{"formula": "AlB2", "sg": "P6/mmm, #191", "case": "on the lattice of MgB2", "xc": "PBE", "mean distance to the nearest neighbour [Å]": 2.017, "mean distance from the Al site to its 12 nearest neighbours [Å]": 2.500}
{"formula": "SnZrBa2O6", "sg": "P4/mmm, #123", "case": "+0.5% biaxial strain in the (001) plane", "xc": "PET-OMat-S+D3(BJ) (machine-learned potential)", "remark": "without LO-TO splitting", "highest zone-center phonon [cm⁻¹]": 698}
{"formula": "Ge3Sb4", "sg": "P31c, #159", "xc": "MACE-MPA-0 (machine-learned potential)", "remark": "without LO-TO splitting", "highest zone-center phonon [cm⁻¹]": 196}
{"formula": "Ag2Pd2Y3Li", "sg": "R-3m, #166", "xc": "SevenNet-0 (machine-learned potential)", "formation energy [eV per atom]": -0.31}
{"formula": "ZrV4CN4", "sg": "R3m, #160", "case": "at 7.5 GPa", "xc": "PBE", "density of states within about 0.2 eV of the Fermi level [states/eV per atom]": 0.670}
{"formula": "PdNiGe2", "sg": "Pmc21", "case": "-3% biaxial strain in the (001) plane", "xc": "PET-MAD-S 1.6 (machine-learned potential)", "volume [Å³ per atom]": 14.4}
{"formula": "HfZr2MoO8", "sg": "Pmm2", "xc": "PET-OMat-S (machine-learned potential)", "bulk modulus [GPa]": 172}
{"formula": "MgSrTe4", "sg": "P21/c, #14", "xc": "PET-OMAD-S (machine-learned potential)", "lowest optical phonon at the zone centre (negative if imaginary) [cm⁻¹]": 15.97}